Simulation summary

cuprite (cuprous oxide), tantalum substitutional on copper (Ta_Cu); r²SCAN; shortest Ta–O separation, defect charge -2: 1.81 Å; off-center displacement of Ta (charge state -2): 0.18 Å
perovskite SrTiO3, (110) film at -1% biaxial strain, space group C2/m, pseudocubic axes a ≤ b; LDA (remark: not checked against measurements); a: 3.851 Å; unit-cell dimension b: 3.853 Å; lattice parameter c: 3.815 Å; formula unit volume Vfu: 56.59 Å^3; average M–X–M angle between connected octahedra: 169.3 degrees; largest cell-angle deviation Δθ_max from 90°: 1.1 degrees
beta-silicon carbide, cadmium substitutional on carbon (Cd_C), N_defect = 1e20 cm^-3, charge state +4, free-carrier scattering omitted; PBEsol (partly with r2SCAN force constants) + T-matrix and Boltzmann transport (remark: the same calculation in r2SCAN missed its lab check on dopants that give free carriers; the defect's scattering is probably a little low; from a small supercell, whose images affect the defect strongly); mean phonon relaxation rate due to defect scattering at 2 THz: 12 ns⁻¹; mean phonon relaxation rate due to defect scattering at 3 THz: 6.0 ns⁻¹; mean phonon relaxation rate due to defect scattering at 4 THz: 12 ns⁻¹; mean phonon relaxation rate due to defect scattering at 6 THz: 48 ns⁻¹; mean phonon relaxation rate due to defect scattering at 8 THz: 150 ns⁻¹; mean phonon relaxation rate due to defect scattering at 12 THz: 140 ns⁻¹
hfac adsorbed on Al-terminated θ-CuAl2(001), hfac: hexafluoroacetylacetonate; rev-vdW-DF2 (remark: this method missed its lab check; the surface itself rearranges); formation energy referenced to gas-phase H2O, CH4, HF and H2: 6.24 eV
HfO2 (polar orthorhombic, No. 29) doped with Lu and Nb on 6.25% and 6.25% of the cation sites respectively, zero stress, single Hf28Lu2Nb2O64 SQS, homogeneous polarization switching via the tetragonal phase; HSE06 on r2SCAN+rVV10 geometries; computed energy gap (at the transition state): 4.83 eV
tetragonal (P42/nmc) ZrO2 with N on 3.12% of the anion sites and H on 3.12% of the anion sites, unstrained Zr32O60N2H2 supercell; LDA (remark: not checked against measurements); ⟨ε∞⟩: 5.81
clean (111) surface of copper, reaction SiMe3(NEt2) → SiMe3* + NEt2* (SiMe3(NEt2) = (diethylamino)trimethylsilane), A = 0.88 nm² per cell; r2SCAN+rVV10 (remark: this method missed its lab check on barriers; crowded by its periodic images); activation barrier from the adsorbed state: 1.91 eV; ΔE‡ relative to the separated reactants: 1.01 eV
low-density amorphous InGaZnO4 (5.24 g/cm³), O atom (neighbours Ga at 1.82 Å (which has 3 O), Zn at 1.89 Å (4 O), Zn at 1.94 Å (4 O); 2.87 Å from the defect) at interstitial H (charge -1; as H on metal; nearest metals Ga at 1.6 Å, Zn at 3.1 Å, Zn at 3.2 Å, Ga at 3.2 Å and Zn at 3.3 Å); HSE06 on r2SCAN geometries (remark: such values missed their lab check; a learned potential made the glass; usually not the lowest form at this charge); ¹⁷O C_Q: 4.52 MHz; asymmetry parameter η of the electric field gradient tensor: 0.27
Ti-doped m-ZrO2 (P21/c), 6.25 cat% Ti, epitaxially strained to the (001) plane of the polar phase at +2% biaxial strain, in its own lowest-energy orientation, single Zr30Ti2O64 SQS; r2SCAN+rVV10; mass per unit volume: 5.727 g/cm3; effective polar vibrational mode frequency: 340 cm⁻¹
a 2-atom Co cluster on monolayer h-BN, unreacted with the surface; HSE06+D3(BJ)//r2SCAN+rVV10 (remark: the same calculation in r2SCAN+rVV10 missed its lab check); energy of the heaped or upright form less the flat-lying form: -0.37 eV
monoclinic zirconia, hydrogen in an interstitial position adjacent to an aluminum substitutional on zirconium (H_i–Al_Zr), charge state -2, C1 symmetry; PBEsol at r2SCAN's lattice; d_min(H–Zr) at the defect (72-atom host supercell, 1 k-point): 1.975 Å; mean Al–O distance over 4 neighbors of the defect Al atom in a 72-site cell with one k-point: 1.910 Å
alpha-cristobalite SiO2 (101) surface bearing 4.9 F per square nanometre, ligand transfer F* + AlCl3 → Cl* + AlFCl2, which hands Cl to a top Si atom (originally bonded to 3 O and 1 F), surface area of 1.63 nm² per cell; transition-state theory on r2SCAN+rVV10 (remark: this method missed its lab check on barriers; a higher saddle may lie on the way; the products lie above the transition state); log10 of the pseudo-first-order rate constant in s⁻¹ per free site, from the gas at 1 Torr and 150 °C: -2.2; log10 of the pseudo-first-order rate constant in s⁻¹ per free site, from the gas at 1 Torr and 250 °C: -1.7; log10 of the pseudo-first-order rate constant in s⁻¹ per free site, from the gas at 1 Torr and 350 °C: -1.3; log10 of the rate constant (s⁻¹) from the adsorbed state at 150 °C: 1.6; log10 of the rate constant (s⁻¹) from the adsorbed state at 250 °C: 3.6; log10 of the rate constant (s⁻¹) from the adsorbed state at 350 °C: 4.9
clean α-Al2O3(0001) surface, As atom (bonded to 3 H, and to Al of the surface) of intact adsorbed AsH3, at a coverage of 0.73/nm²; r2SCAN+rVV10; arsenic–hydrogen bond length: 1.50 Å; interatomic distance of the As-Al bond (adsorbate to substrate): 2.56 Å; z − z(top heavy atom of the adsorbate-free surface): 2.8 Å
H-covered 2×2 In0.5Ga0.5P(001) surface, reaction H(g) + H* → H2(g) (abstraction by a radical) at a surface P atom, one H adsorbed on each dimer, 1.28 nm² slab cell; HSE06-D3(BJ)//r2SCAN+rVV10 (remark: not checked against measurements; one random arrangement of the alloy); E(separated products) − E(separated reactants): -1.15 eV
Ti vacancy in a stack of amorphous HfO2 between TiN(001) electrodes, topmost electrode plane facing the oxide at interface 1, 5 N + 1 O ligands, Ns = 8.6×10¹³ cm⁻²; LAK (remark: one site in one model; not checked against measurements); formation energy at the electrode's Fermi level (against hcp Ti): 3.63 eV
bare Ru(0001), reaction RuCp2 → C10H9Ru* + H* (by C-H scission; RuCp2 = bis(cyclopentadienyl)ruthenium) at a full inhibitor layer of pyridine (bound by pyridine → pyridine*; 2.5 per nm²), less one molecule per cell,, 1.57 nm² cell; optB88-vdW//r2SCAN+rVV10 (remark: not checked against measurements; from a constrained structure, not a true saddle); ΔE‡ relative to the separated reactants: -0.48 eV; activation barrier from the adsorbed state: 0.15 eV; ΔE‡ shift of the TS level by the inhibitor (inhibited − uninhibited, best site on each): 1.08 eV
aqueous conversion of [Fe(NH3)4(H2O)2]²⁺ (octahedral, quintet) to [Fe(NH3)4(H2O)2]²⁺ (octahedral, singlet); r2SCAN-D4/SMD//B3LYP-D4 with no outer waters (remark: not checked against measurements; a species may have a lower form); Gibbs energy change under standard-state conditions at 25 °C: 70.0 kJ mol⁻¹
Si2 adsorbed on Si-terminated tetragonal WSi2(112); rev-vdW-DF2 (remark: the surface itself rearranges); shortest Si-Si bond length at the adsorbate/surface interface: 2.33 Å; shortest Si-W distance (adsorbate Si, surface W): 2.75 Å; length of the Si–Si bond in the adsorbed state: 2.40 Å
Al2Ti (Cmmm, No. 65), axes labelled so that a is shorter than b; PBEsol (remark: not checked against measurements); ballistic conductance per unit area across the (001) plane: 0.332 ×10¹⁵ S/m²; ballistic conductance per unit area across the (100) plane: 0.477 ×10¹⁵ S/m²; ballistic conductance per unit area across the (010) plane: 0.395 ×10¹⁵ S/m²; ballistic conductance per unit area across the (110) plane: 0.463 ×10¹⁵ S/m²; ballistic conductance per unit area across the (101) plane: 0.429 ×10¹⁵ S/m²; ballistic conductance per unit area across the (011) plane: 0.338 ×10¹⁵ S/m²
Σ37 (750)[001] symmetric tilt grain boundary in fcc Rh; RPBE (remark: not checked against measurements); separation energy: 3.14 J/m^2
gaseous WBr2; PBE0-D3(BJ) (remark: a ground state's spin is unsure); molecular dipole: 1.27 D; energy of the highest-lying occupied molecular orbital: -6.07 eV; computed frontier orbital energy gap: 2.59 eV; zero-point vibrational energy: 3.4 kJ mol⁻¹; standard molar entropy S°_m(298 K): 340 J/(mol K); ω of the strongest IR band (harmonic): 283 cm⁻¹
clean (110) surface of tungsten, reaction [C4H10O3P]* + Mo(CO)6 → [C4H10O3P]Mo(CO)5* + CO at a full inhibitor layer of butylphosphonic acid (bound by BuPO3H2 → PC4H10O3* + ½ H2; 5.4 per nm²), less one molecule per cell,, A = 1.48 nm² per cell; rev-vdW-DF2//r2SCAN+rVV10 (remark: not checked against measurements; the reference layer relaxed to a lower form; the separated products may be too high); E(separated products) − E(separated reactants): 1.81 eV
ZnO (space group P63mc) doped with 2.6×10²¹ cm⁻³ Se (6.25% of the O sublattice), without spin-orbit coupling, periodic arrangement of neutral dopant atoms, undoped bulk r2SCAN cell dimensions; HSE06 on r2SCAN geometries (remark: not checked against measurements); conduction band velocity renormalization v/v_undoped at the nominal Fermi level for one electron per dopant (corrected for Brillouin-zone folding): 1.02; unfolded CB spectral weight at EF assuming 1 e⁻ per dopant: 89 %; proportion of conduction-band wavefunction weight on Se sites at EF assuming one electron per dopant: 3.0 %; conduction-band character from the original atom on the dopant site before substitution, at the one-electron-per-dopant Fermi level: 3.6 %
an extra Rh atom in amorphous Ru80P20, relaxed from the largest voids, mean over sites; r²SCAN (remark: this method missed its lab check; a learned potential made the glass; some hops don't start from their lowest state; other atoms move most in some hops; some hops end in hardly any well; single hops understate the barrier to diffusion); minimum single-hop barrier: 1.07 eV